Q: What does HSE06 ΔSCF on r2SCAN geometries give for an In atom (with a share of the trapped electrons; neighbours O at 2.17, 2.18, 2.23, 2.27 and 2.60 Å; nearest metal Ga at 2.61 Å; 3.3 Å from the defect) at interstitial H (charge -1; as a hydroxyl; nearest metals Ga at 2.3 Å, In at 2.6 Å, In at 2.7 Å, Ga at 2.7 Å and In at 2.9 Å) in non-crystalline In–Ga–Zn oxide with [In]:[Ga]:[Zn] = 2:2:1 (remark: not checked against measurements; a learned potential made the glass; the structure isn't a minimum in HSE06; metals trap two of the electrons, and in HSE06 such forms are almost never as stable as charge +1; without the cell's charged background, about 0.2 eV higher per unit of positive charge)?
A: The In 3d core-level shift (CLS) from the mean In binding energy in the pristine film is -0.49 eV.

Task: estimate the HSE06 ΔSCF result for an In atom (bonded to 4 O at 2.06 to 2.12 Å; 2.5 Å from the defect's centre; 0.4 Å into the amorphous Al2O3 from the interface) at an O vacancy (charge +2; 2.0 Å into the amorphous Al2O3 from the interface) in a stack of amorphous Al2O3 on amorphous InGaZnO4 (remark: atoms' shifts narrowly missed their lab check; one small model of the interface; includes a wider rearrangement of the stack; not converged with the cell's size).
Answer: EB(In 3d, with defect) − EB(In 3d, same atom without defect) 0.59 eV

Q: What does HSE06 ΔSCF on r2SCAN geometries give for an In atom (neighbours O at 2.10, 2.11, 2.14 and 2.15 Å; H at 1.86 Å; nearest metal Zn at 3.03 Å; 1.86 Å from the defect) at interstitial H (charge -1; as H on metal; nearest metals In at 1.9 Å, In at 2.3 Å, Ga at 3.2 Å, In at 3.2 Å and In at 3.3 Å) in reduced-density amorphous InGaZnO₄ (ρ = 5.53 g cm⁻³) (remark: not checked against measurements; a learned potential made the glass; usually not the lowest form at this charge; without the cell's charged background, about 0.2 eV higher per unit of positive charge)?
A: The In 3d core-level shift (CLS) from the mean In binding energy in the pristine film is -0.73 eV.

Task: estimate the HSE06 ΔSCF on r2SCAN geometries result for an In atom (neighbours O at 2.05, 2.09 and 2.09 Å; H at 1.85 and 2.01 Å; nearest metal In at 3.36 Å; 1.66 Å from the defect) at an O vacancy holding two H (charge 0; as two H on metals; the missing O was bonded to 3 In; nearest metals In at 1.7 Å, In at 2.3 Å, In at 2.3 Å, In at 3.1 Å and In at 3.6 Å) in non-crystalline In–Ga–Zn oxide with [In]:[Ga]:[Zn] = 10:1:1 (remark: not checked against measurements; a learned potential made the glass).
Answer: In 3d core-level shift (CLS) from the mean In binding energy in the pristine film 0.34 eV

Task: estimate the HSE06 ΔSCF on r2SCAN geometries result for an In atom (with a share of the trapped electrons; neighbours O at 2.12, 2.12 and 2.20 Å; nearest metal In at 2.79 Å; 2.3 Å from the defect) at an O vacancy holding one H (charge -1; as H on metal; the missing O was bonded to 2 In and 2 Zn; nearest metals Zn at 2.0 Å, Zn at 2.1 Å, In at 2.1 Å, In at 2.3 Å and In at 3.7 Å) in amorphous In-Ga-Zn oxide (In:Ga:Zn = 5:1:6) (remark: not checked against measurements; a learned potential made the glass; metals trap two of the electrons, and in HSE06 such forms are almost never as stable as charge +1; includes a lasting rearrangement of the glass; without the cell's charged background, about 0.2 eV higher per unit of positive charge).
Answer: In 3d core-level shift (CLS) from the mean In binding energy in the pristine film -0.05 eV

Task: estimate the r2SCAN ΔSCF result for the F-vacancy pair (F_O–V_O) in c-In₂O₃ (charge +1, atom: In with 4 O at 2.12 to 2.28 Å and 1 F at 2.52 Å, 1.9 Å from the defect) (remark: such values missed their lab check, which had only other elements; less sure, as charge may have moved towards the hole).
Answer: In 3d binding energy shift with respect to the corresponding site in the pristine bulk 0.13 eV, In 3d core-level shift with respect to the site-averaged pristine bulk value 0.14 eV and core-hole screening component of the indium 3d XPS chemical shift vs. the same crystallographic site in the defect-free crystal -0.76 eV

Q: What does r2SCAN ΔSCF on HSE06 geometries give for an In atom (bonded to 3 O at 2.11 to 2.21 Å and 1 Ga at 2.71 Å; 1.6 Å from the defect's centre; 1.0 Å into the amorphous In3GaZn2O8 from the interface) at an O vacancy (charge 0; 0.1 Å into the amorphous In3GaZn2O8 from the interface) in a stack of amorphous Al₂O₃ on an amorphous In₃GaZn₂O₈ substrate (remark: atoms' shifts narrowly missed their lab check; one small model of the interface; not converged with the cell's size)?
A: The indium 3d binding energy minus its average over the interior of the amorphous In₃GaZn₂O₈ lacking the defect is 0.20 eV.

Q: What does HSE06 ΔSCF on r2SCAN geometries give for a metal with a share of the trapped electrons at an O vacancy (charge 0) in amorphous In-Ga oxide (In:Ga = 1:2) (remark: not checked against measurements; a learned potential made the glass; some sites include a lasting rearrangement of the glass)?
A: The In 3d core-level shift (CLS) averaged over 8 In sites and referenced to the mean In binding energy in the defect-free film is -0.38 eV, the ΔEB(In 3d) relative to the In average in the defect-free film (minimum of 8 In sites) is -0.81 eV, the Eb(In 3d, highest of 8 In sites) − Eb(In 3d, defect-free film mean) is -0.02 eV, the 1-standard-deviation spread of the In 3d XPS chemical shift over the 8 sites at which that atom is indium is 0.26 eV, the average In 3d binding energy shift of the 3 In atoms coordinated by 3 O, with respect to the In average in the defect-free film is -0.21 eV and the average In 3d binding energy shift of the 4 In atoms coordinated by 4 O, with respect to the In average in the defect-free film is -0.43 eV.

Q: What does HSE06 ΔSCF on r2SCAN geometries give for an In atom (with a share of the trapped electrons; neighbours O at 2.16, 2.21 and 2.26 Å; nearest metal Zn at 2.74 Å; 2.02 Å from the defect) at an O vacancy (charge 0; the missing O was bonded to 3 In and 1 Zn; nearest metals Zn at 1.8 Å, In at 2.0 Å, In at 2.5 Å, In at 2.7 Å and Zn at 2.8 Å) in a-InZnO (In:Zn = 1:1) (remark: not checked against measurements; a learned potential made the glass)?
A: The In 3d core-level shift (CLS) from the mean In binding energy in the pristine film is -0.43 eV.

Q: What does LAK ΔSCF on r2SCAN geometries give for an In atom (with a share of the trapped electrons; neighbours O at 2.07, 2.09 and 2.27 Å; nearest metal Zn at 2.45 Å; 4.27 Å from the defect) at interstitial H (charge -1; as a hydroxyl; nearest metals Ga at 2.5 Å, Zn at 2.6 Å, Zn at 2.6 Å, In at 2.6 Å and Zn at 2.7 Å) in amorphous In-Ga-Zn oxide (In:Ga:Zn = 1:1:4) (remark: not checked against measurements; a learned potential made the glass; it may ionize in a larger cell; metals trap two of the electrons, and in HSE06 such forms are almost never as stable as charge +1; without the cell's charged background, about 0.2 eV higher per unit of positive charge)?
A: The In 3d core-level shift (CLS) from the mean In binding energy in the pristine film is -0.80 eV.

Q: What does HSE06 ΔSCF on r2SCAN geometries give for an In atom (neighbours O at 2.04, 2.05, 2.05, 2.24 and 2.51 Å; nearest metal Ga at 3.22 Å; 2.28 Å from the defect) at an O vacancy (charge +2; the missing O was bonded to 3 In and 1 Zn; nearest metals In at 2.3 Å, In at 2.7 Å, Zn at 2.7 Å, In at 2.8 Å and In at 3.4 Å) in non-crystalline In–Ga–Zn oxide with [In]:[Ga]:[Zn] = 5:1:3 (remark: not checked against measurements; a learned potential made the glass; includes a lasting rearrangement of the glass; without the cell's charged background, about 0.2 eV higher per unit of positive charge)?
A: The In 3d core-level shift (CLS) from the mean In binding energy in the pristine film is 0.19 eV.

Task: estimate the PBEsol ΔSCF on HSE06 geometries result for an In atom (bonded to 1 O at 2.25 Å and 3 As at 2.59 to 2.65 Å; bonded to the added O; 5.5 Å into the In0.5Ga0.5As from the interface) at O on As's site with added H (charge 0; 4.4 Å into the In0.5Ga0.5As from the interface) in a stack of Al₂O₃ on In₀.₅Ga₀.₅As(001) (As-term.) (remark: atoms' shifts narrowly missed their lab check; one small model of the interface; the alloy is an ordered stand-in).
Answer: In 3d core-level shift relative to the mean binding energy inside defect-free In₀.₅Ga₀.₅As 0.29 eV, indium 3d chemical shift excluding final-state screening, referred to the average photoemission line inside the In₀.₅Ga₀.₅As without the defect 0.17 eV and In 3d CLS, final-state term (zero at the mean line inside defect-free In₀.₅Ga₀.₅As) 0.12 eV

Q: What does LAK ΔSCF on r2SCAN geometries give for an In atom (neighbours O at 2.05, 2.11, 2.15, 2.17 and 2.21 Å; nearest metal Zn at 2.99 Å; 2.37 Å from the defect) at an O vacancy (charge +2; the missing O was bonded to 3 In and 2 Zn; nearest metals Zn at 2.2 Å, In at 2.4 Å, In at 2.4 Å, Zn at 2.4 Å and In at 2.6 Å) in a-InZnO (In:Zn = 1:2) (remark: not checked against measurements; a learned potential made the glass; without the cell's charged background, about 0.2 eV higher per unit of positive charge)?
A: The In 3d core-level shift (CLS) from the mean In binding energy in the pristine film is 0.24 eV.

Task: estimate the LAK ΔSCF on r2SCAN geometries result for an In atom (with a share of the trapped electrons; neighbours O at 2.07, 2.18, 2.22, 2.31 and 2.48 Å; nearest metal In at 2.87 Å; 4.16 Å from the defect) at interstitial H (charge -1; as a hydroxyl; nearest metals Zn at 2.5 Å, Ga at 2.5 Å, In at 2.7 Å, In at 2.8 Å and Ga at 3.0 Å) in non-crystalline In–Ga–Zn oxide with [In]:[Ga]:[Zn] = 3:2:1 (remark: not checked against measurements; a learned potential made the glass; metals trap two of the electrons, and in HSE06 such forms are almost never as stable as charge +1; without the cell's charged background, about 0.2 eV higher per unit of positive charge).
Answer: In 3d core-level shift (CLS) from the mean In binding energy in the pristine film -0.18 eV

Task: estimate the HSE06 ΔSCF result for an In atom (bonded to 5 O at 2.08 to 2.25 Å; 2.5 Å from the defect's centre; 0.7 Å into the bixbyite In2O3 from the interface) at an O vacancy with added 2 F (charge 0; 0.8 Å into the amorphous Al2O3 from the interface) in a stack of amorphous Al₂O₃ on cubic bixbyite In₂O₃(001) (remark: atoms' shifts narrowly missed their lab check; one small model of the interface; includes a wider rearrangement of the stack).
Answer: core-level In 3d binding-energy shift (relative to the mean line inside the bixbyite In2O3 without the defect) 0.51 eV

Q: What does PBEsol ΔSCF on r2SCAN geometries give for the In-vacancy pair (In_Zn–V_O) in zincite (ZnO) (charge +1, atom: In with 3 O at 2.13 to 2.15 Å, part of the defect) (remark: such values missed their lab check, which had only other elements)?
A: The In 3d binding energy minus that of indium substituting for zinc in charge state +1 is -0.29 eV.

Q: What does r2SCAN ΔSCF give for an In atom (with a share of the trapped electrons; neighbours O at 2.16, 2.17, 2.19, 2.20 and 2.61 Å; nearest metal In at 2.96 Å; 3.96 Å from the defect) at an O vacancy holding one H (charge -1; as H on metal; the missing O was bonded to 1 In, 1 Ga and 2 Zn; nearest metals Zn at 1.9 Å, Zn at 1.9 Å, In at 2.5 Å, Ga at 2.9 Å and In at 3.4 Å) in amorphous In-Ga-Zn oxide (In:Ga:Zn = 1:1:2) (remark: not checked against measurements; a learned potential made the glass; it may ionize in a larger cell; metals trap two of the electrons, and in HSE06 such forms are almost never as stable as charge +1; includes a lasting rearrangement of the glass; without the cell's charged background, about 0.2 eV higher per unit of positive charge)?
A: The In 3d core-level shift (CLS) from the mean In binding energy in the pristine film is 0.00 eV.

Q: What does r2SCAN ΔSCF give for an In atom (neighbours O at 2.05, 2.14, 2.17, 2.32, 2.42 and 2.42 Å; nearest metal Zn at 3.19 Å; 2.65 Å from the defect) at interstitial H (charge +1; as a hydroxyl; nearest metals In at 2.6 Å, In at 2.7 Å, In at 2.7 Å, Zn at 2.8 Å and Ga at 3.2 Å) in non-crystalline In–Ga–Zn oxide with [In]:[Ga]:[Zn] = 2:1:1 (remark: not checked against measurements; a learned potential made the glass; without the cell's charged background, about 0.2 eV higher per unit of positive charge)?
A: The In 3d core-level shift (CLS) from the mean In binding energy in the pristine film is 0.65 eV.

Q: What does r2SCAN ΔSCF give for an In atom (with a share of the trapped electrons; neighbours O at 2.10, 2.16, 2.28 and 2.45 Å; nearest metal Ga at 2.55 Å; 4.36 Å from the defect) at an O vacancy holding one H (charge -1; as H on metal; the missing O was bonded to 1 In, 1 Ga and 1 Zn; nearest metals In at 2.0 Å, Zn at 2.1 Å, Ga at 2.6 Å, Ga at 3.2 Å and Zn at 3.5 Å) in non-crystalline In–Ga–Zn oxide with [In]:[Ga]:[Zn] = 1:2:1 (remark: not checked against measurements; a learned potential made the glass; metals trap two of the electrons, and in HSE06 such forms are almost never as stable as charge +1; includes a lasting rearrangement of the glass; without the cell's charged background, about 0.2 eV higher per unit of positive charge)?
A: The In 3d core-level shift (CLS) from the mean In binding energy in the pristine film is -0.38 eV.

Q: What does LAK ΔSCF on r2SCAN geometries give for an In atom (neighbours O at 2.06, 2.07, 2.13 and 2.16 Å; H at 1.83 Å; nearest metal Zn at 3.04 Å; 1.83 Å from the defect) at an O vacancy holding two H (charge 0; as two H on metals; the missing O was bonded to 3 In; nearest metals In at 2.0 Å, In at 2.1 Å, In at 2.3 Å, In at 2.8 Å and In at 3.3 Å) in amorphous In-Zn oxide (In:Zn = 5:1) (remark: not checked against measurements; a learned potential made the glass)?
A: The In 3d core-level shift (CLS) from the mean In binding energy in the pristine film is -0.02 eV.

Task: estimate the LAK ΔSCF on r2SCAN geometries result for an In atom (neighbours O at 2.04, 2.07, 2.08 and 2.10 Å; nearest metal Ga at 3.14 Å; 2.22 Å from the defect) at an O vacancy (charge +2; the missing O was bonded to 2 In and 1 Ga; nearest metals In at 2.2 Å, In at 2.4 Å, Ga at 2.8 Å, Ga at 3.1 Å and Ga at 3.4 Å) in a-InGaO (In:Ga = 1:1) (remark: not checked against measurements; a learned potential made the glass; includes a lasting rearrangement of the glass; without the cell's charged background, about 0.2 eV higher per unit of positive charge).
Answer: In 3d core-level shift (CLS) from the mean In binding energy in the pristine film 0.63 eV

Q: What does r2SCAN ΔSCF give for an In atom (neighbours O at 2.03, 2.19, 2.23, 2.33 and 2.42 Å; H at 1.88 Å; nearest metal Ga at 2.96 Å; 1.88 Å from the defect) at an O vacancy holding one H (charge -1; as H on metal; the missing O was bonded to 3 In and 1 Ga; nearest metals Ga at 1.6 Å, In at 2.2 Å, In at 2.4 Å, In at 2.5 Å and Ga at 3.4 Å) in non-crystalline In–Ga–Zn oxide with [In]:[Ga]:[Zn] = 2:1:2 (remark: not checked against measurements; a learned potential made the glass; the structure isn't a minimum in HSE06; it may ionize in a larger cell; metals trap two of the electrons, and in HSE06 such forms are almost never as stable as charge +1; without the cell's charged background, about 0.2 eV higher per unit of positive charge)?
A: The In 3d core-level shift (CLS) from the mean In binding energy in the pristine film is -0.08 eV.

Q: What does LAK ΔSCF on r2SCAN geometries give for an In atom (with a share of the trapped electrons; neighbours O at 2.03, 2.17 and 2.17 Å; nearest metal In at 2.67 Å; 4.28 Å from the defect) at interstitial H (charge -1; as a hydroxyl; nearest metals Zn at 2.5 Å, Ga at 2.6 Å, Zn at 2.6 Å, Zn at 2.6 Å and In at 2.7 Å) in non-crystalline In–Ga–Zn oxide with [In]:[Ga]:[Zn] = 3:1:2 (remark: not checked against measurements; a learned potential made the glass; it may ionize in a larger cell; metals trap two of the electrons, and in HSE06 such forms are almost never as stable as charge +1; includes a lasting rearrangement of the glass; without the cell's charged background, about 0.2 eV higher per unit of positive charge)?
A: The In 3d core-level shift (CLS) from the mean In binding energy in the pristine film is -0.36 eV.

Task: estimate the HSE06 ΔSCF on r2SCAN geometries result for a metal with a share of the trapped electrons at an O vacancy holding one H (charge -1; with two electrons trapped on metals) in a-InZnO (In:Zn = 1:3) (remark: not checked against measurements; a learned potential made the glass; without the cell's charged background, about 0.2 eV higher per unit of positive charge; most sites may ionize in a larger cell; some sites include a lasting rearrangement of the glass; most sites are probably less stable than at charge +1).
Answer: In 3d core-level shift (CLS) averaged over 5 In sites and referenced to the mean In binding energy in the defect-free film -0.48 eV, ΔEB(In 3d) relative to the In average in the defect-free film (minimum of 5 In sites) -0.83 eV, Eb(In 3d, highest of 5 In sites) − Eb(In 3d, defect-free film mean) -0.12 eV, Zn 2p core-level shift (CLS) averaged over 10 Zn sites and referenced to the mean Zn binding energy in the defect-free film 0.04 eV, ΔEB(Zn 2p) relative to the Zn average in the defect-free film (minimum of 10 Zn sites) -0.44 eV and Eb(Zn 2p, highest of 10 Zn sites) − Eb(Zn 2p, defect-free film mean) 0.47 eV